{"compound": "MoBiF6", "space_group": "R-3", "system": "substitutional Sb impurity at the Bi site, 1 in 4", "method": "r²SCAN", "net spin moment of the cell [μB]": 12, "largest spin moment on one atom [μB]": 1.993}
{"compound": "Pd6ZnBi", "space_group": "P4/mmm", "system": "neutral Bi vacancy, 32-atom cell, from the pure elements", "method": "r2SCAN+SOC", "remark": "doubtful: it includes the strain energy of another functional's geometry", "formation energy [eV]": 2.49}
{"compound": "Ni7Si", "space_group": "Fm-3m", "system": "Al substituting for Si, 1 in 4", "method": "r²SCAN", "remark": "doubtful: the average over energy may be far from the value at the Fermi level itself, and can even change the other way", "spin polarisation near the Fermi level [%]": -59.55}
{"compound": "CsCaSbCl6", "space_group": "P312", "system": "(11-20)-oriented surface, 10.5 Å film", "method": "r2SCAN+SOC", "remark": "doubtful: it includes the strain energy of another functional's geometry", "surface energy [J/m²]": 0.19}
{"compound": "RuIr", "space_group": "I41/amd", "system": "substitutional Ni impurity at the Ir site, 1 in 16", "method": "r²SCAN", "lattice constant a [Å]": 3.811, "lattice constant c [Å]": 7.617, "mean distance from the doped site to its 12 nearest neighbours [Å]": 2.680, "change in volume per atom [%]": -0.674}
{"compound": "WMo2O6", "space_group": "P42/mnm", "system": "(100)-oriented surface, 9.8 Å film", "method": "r²SCAN", "mean distance to the nearest neighbour [Å]": 1.911, "distance between the film's outermost nuclei [Å]": 9.907, "shortest distance between two atoms [Å]": 1.825}
{"compound": "InGeTe", "space_group": "C2/m", "method": "r2SCAN+D3(BJ)", "lattice constant a [Å]": 7.260, "lattice constant b [Å]": 4.193, "lattice constant c [Å]": 12.53, "density [g/cm³]": 5.591, "mean distance to the nearest neighbour [Å]": 2.657, "mean distance from Ge to its 4 nearest neighbours [Å]": 2.559}
{"compound": "gallium(III) selenide", "space_group": "I41md", "system": "substitutional Cl impurity at the Se site (3-fold site), 1 in 24", "method": "HSE", "computed widest gap near the Fermi level [eV]": 2.612, "computed gap between filled and empty levels [eV]": 0.000, "expt.": "undoped Ga2Se3 (phase not stated): band gap 2.0 eV"}